DFT results

| Formula | Symmetry | Functional | Result |
|---|---|---|---|
| K2IrF6 | P-3m1 | r2SCAN meta-GGA | magnitude of the Ir quadrupole coupling constant 867 MHz; frequency of the uppermost Ir NQR line 434 MHz |
| Mg₃IrAl₃Ge₂ | P6̄2m, hexagonal | r2SCAN meta-GGA | magnitude of the Ir quadrupole coupling constant 185 MHz; frequency of the uppermost Ir NQR line 92.3 MHz |
| LaHfIr₂Al | I4̄m2, tetragonal | r2SCAN meta-GGA | magnitude of the Hf quadrupole coupling constant 1079 MHz; frequency of the uppermost Hf NQR line 231 MHz; V_zz(Ir) -29.8 ×10²¹ V/m²; electric field gradient asymmetry η at the iridium nucleus 0.77; magnitude of the Ir quadrupole coupling constant 588 MHz; frequency of the uppermost Ir NQR line 322 MHz |
| Sc₂IrPt₃Sn₄ | P4̄m2, tetragonal | r2SCAN meta-GGA | magnitude of the Ir quadrupole coupling constant 249 MHz; frequency of the uppermost Ir NQR line 125 MHz |
| Sr₂IrO₄ | I4/mmm, tetragonal | r2SCAN meta-GGA | magnitude of the Ir quadrupole coupling constant 207 MHz; frequency of the uppermost Ir NQR line 104 MHz |
| Ba₂IrAgN | P4/mmm, tetragonal | r2SCAN+rVV10 | magnitude of the Ir quadrupole coupling constant 1145 MHz; frequency of the uppermost Ir NQR line 572 MHz |
| Pd₄Au₄Sn | I4/mmm, tetragonal | r2SCAN meta-GGA | magnitude of the Au quadrupole coupling constant 116 MHz; frequency of the uppermost Au NQR line 61.0 MHz |
| Sc₃Ir₂Sn₃ | P6̄2m, hexagonal | r2SCAN meta-GGA | magnitude of the Ir quadrupole coupling constant 333 MHz; frequency of the uppermost Ir NQR line 166 MHz |
| CaCoPtGe₂ | I4̄m2, tetragonal | r2SCAN meta-GGA | magnitude of the Co quadrupole coupling constant 10.9 MHz; frequency of the uppermost Co NQR line 2.34 MHz; V_zz(Pt) 4.62 ×10²¹ V/m²; electric field gradient asymmetry η at the platinum nucleus 0.00; electric field gradient asymmetry η at the germanium nucleus 0.00 |
| K₃NaHg₂F₉ | P3̄m1, trigonal | r2SCAN meta-GGA | magnitude of the Hg quadrupole coupling constant 9.10 MHz; frequency of the uppermost Hg NQR line 4.55 MHz |
| KHg2AlSe4 | I222 | r2SCAN+rVV10 | magnitude of the Hg quadrupole coupling constant 551 MHz; frequency of the uppermost Hg NQR line 277 MHz |
| Sr₆ZnN | C2/m, monoclinic | r2SCAN+rVV10 | magnitude of the N quadrupole coupling constant 0.145 MHz; frequency of the uppermost N NQR line 0.138 MHz |
| K₂AuP | Cmcm, orthorhombic | r2SCAN+rVV10 | magnitude of the Au quadrupole coupling constant 759 MHz; frequency of the uppermost Au NQR line 381 MHz |
| Ni₂IrSn₄ | C2/m, monoclinic | r2SCAN meta-GGA | magnitude of the Ir quadrupole coupling constant 269 MHz; frequency of the uppermost Ir NQR line 144 MHz |
| Sr₄AuN | I4₁/a, tetragonal | r2SCAN meta-GGA | magnitude of the Au quadrupole coupling constant 114 MHz; frequency of the uppermost Au NQR line 56.9 MHz |
| RbHgBrF₂ | P2₁/m, monoclinic | r2SCAN+rVV10 | magnitude of the Hg quadrupole coupling constant 250 MHz; frequency of the uppermost Hg NQR line 141 MHz |
| La₃Mg₂Au₂Si₄ | Immm, orthorhombic | r2SCAN meta-GGA | magnitude of the Au quadrupole coupling constant 389 MHz; frequency of the uppermost Au NQR line 198 MHz |
| Y₂RuIrGe₂ | Pmc2₁, orthorhombic | r2SCAN meta-GGA | magnitude of the Ir quadrupole coupling constant 165 MHz; frequency of the uppermost Ir NQR line 83.8 MHz |
| NbAuZn | I4mm, tetragonal | r2SCAN meta-GGA | magnitude of the Au quadrupole coupling constant 103 MHz; frequency of the uppermost Au NQR line 51.3 MHz |
| Sc3GaS | Pnma | r2SCAN meta-GGA | magnitude of the S quadrupole coupling constant 0.805 MHz; frequency of the uppermost S NQR line 0.410 MHz |
| Hf₄NiAuP₂ | Pm, monoclinic | r2SCAN meta-GGA | magnitude of the Au quadrupole coupling constant 372 MHz; frequency of the uppermost Au NQR line 213 MHz |
| CaIrGe₂ | Cmcm, orthorhombic | r2SCAN meta-GGA | magnitude of the Ir quadrupole coupling constant 208 MHz; frequency of the uppermost Ir NQR line 109 MHz |
| Sc4Pt2CuAu | R-3m | r2SCAN meta-GGA | magnitude of the Au quadrupole coupling constant 20.5 MHz; frequency of the uppermost Au NQR line 10.2 MHz |
| LiHgPaCl6 | P-31c | r2SCAN+rVV10 | magnitude of the Hg quadrupole coupling constant 19.1 MHz; frequency of the uppermost Hg NQR line 9.54 MHz |
| Cs₂RbOsO₄ | C2, monoclinic | r2SCAN meta-GGA | magnitude of the Os quadrupole coupling constant 982 MHz; frequency of the uppermost Os NQR line 565 MHz |
| Hf₆IrSn | R3̄, rhombohedral | r2SCAN meta-GGA | magnitude of the Ir quadrupole coupling constant 231 MHz; frequency of the uppermost Ir NQR line 116 MHz |
| HfIr₄Zn₂Sn | P4/mmm, tetragonal | r2SCAN meta-GGA | magnitude of the Ir quadrupole coupling constant 304 MHz; frequency of the uppermost Ir NQR line 152 MHz |
| ScIrF₆ | R3̄, rhombohedral | r2SCAN meta-GGA | magnitude of the Ir quadrupole coupling constant 14.3 MHz; frequency of the uppermost Ir NQR line 7.15 MHz |
| Sr₂IrAu₃Ge₄ | P4̄m2, tetragonal | r2SCAN meta-GGA | magnitude of the Ir quadrupole coupling constant 78.4 MHz; frequency of the uppermost Ir NQR line 39.2 MHz |
| Pt5ZnGe | P4/mmm | r2SCAN meta-GGA | magnitude of the Ge quadrupole coupling constant 0.808 MHz; frequency of the uppermost Ge NQR line 0.135 MHz |
| NiAuS₂ | P6₃/mmc, hexagonal | r2SCAN meta-GGA | magnitude of the Au quadrupole coupling constant 596 MHz; frequency of the uppermost Au NQR line 298 MHz |
| Sc₆IrSb₂ | P6̄2m, hexagonal | r2SCAN meta-GGA | magnitude of the Sb quadrupole coupling constant 4.53 MHz; frequency of the uppermost Sb NQR line 1.36 MHz |